NF<sub>3</sub> adsorbed on the clean NiSi(010) surface, indexed in the Pnma setting with b shortest, molecular adsorption, coverage 0.89 nm⁻² by r²SCAN+rVV10 (remark: the thin slab distorts; the surface is metastable, as it has a lower form; at best metastable, as a reacted form is lower in r2SCAN+rVV10) -> shortest N-Ni bond length between adsorbate and surface 2.04 angstrom, largest change in d(F–N) from the free to the adsorbed molecule 0.013 angstrom
SiFN(CH3)2 adsorbed on Ni-terminated δ-Ni2Si(100) (axes b < a < c) by rev-vdW-DF2 -> minimum adsorbate–surface N–Ni distance 2.04 angstrom, minimum adsorbate–surface Si–Ni distance 2.18 angstrom, C–N bond length in the adsorbate 1.48 angstrom, N–Si bond length in the adsorbate 1.80 angstrom, Si–F bond length in the adsorbate 1.63 angstrom
N adatom on a bare Ni(111) slab, adsorbate loading of 1.20 per nm² by r²SCAN+rVV10 -> shortest N-Ni bond length between adsorbate and surface 1.75 angstrom